Calculated properties

[r2SCAN meta-GGA] LiNb2Te4 (#156): theoretical bandgap = 0.00 eV
[HSE06 hybrid DFT] Zn3SeS2 (#9): theoretical bandgap = 3.05 eV
[r²SCANh] Mo2O3 (R-3c): theoretical bandgap = 0.19 eV
[HSE06 hybrid DFT] Ag3PTe4 (#31): theoretical bandgap = 0.64 eV